Computed values

crystal; space group; method; result
C18H20N2O4S2; P-1; r2SCAN+rVV10; "C44 16.9 GPa; C55 7.3 GPa; C66 14.8 GPa; C14 -5.7 GPa; C15 -0.9 GPa; C16 2.7 GPa"
ErCo2Si2; I4/mmm; r2SCAN; "C11 292 GPa; C12 108 GPa; C13 102 GPa; C33 269 GPa; C44 123 GPa; C66 135 GPa"
ZnCoP2O7; P21/c; r2SCAN+U; C46 -14.3 GPa
Fe6PdPt; Cmmm; r2SCAN; "C44 65.0 GPa; C55 96.1 GPa; C66 94.3 GPa"
BaLaI4; C2/c; r2SCAN+rVV10; "C11 50.6 GPa; C12 9.9 GPa; C13 12.8 GPa; C22 43.5 GPa; C23 14.6 GPa; C33 54.0 GPa"
manganese disulphide (MnS2); Pnnm; r2SCAN; "C11 124 GPa; C12 52.6 GPa; C13 48.8 GPa; C22 121 GPa; C23 48.3 GPa; C33 132 GPa"
La5Zn2Sn5; C2/m; r2SCAN; "C44 30.7 GPa; C55 16.5 GPa; C66 44.1 GPa; C15 -0.3 GPa; C25 -15.7 GPa; C35 6.9 GPa"
Y2FeSi4; Amm2; r2SCAN; "C44 66.7 GPa; C55 69.7 GPa; C66 65.4 GPa"
TiNb3Fe8; R3m; r2SCAN; "C11 296 GPa; C12 97.5 GPa; C13 96.7 GPa; C33 307 GPa; C44 86.0 GPa; C14 -11.0 GPa"
NaAu2; Fd-3m; r2SCAN; "C11 112 GPa; C12 69.8 GPa; C44 39.6 GPa"
BaRh2Si9; C2/c; r2SCAN; "C11 224 GPa; C12 64.7 GPa; C13 69.8 GPa; C22 220 GPa; C23 61.2 GPa; C33 239 GPa"
Cs2Ba3Cu2Sb2S10; C2/m; r2SCAN+rVV10; "C11 52.1 GPa; C12 25.6 GPa; C13 24.2 GPa; C22 58.5 GPa; C23 24.2 GPa; C33 65.9 GPa"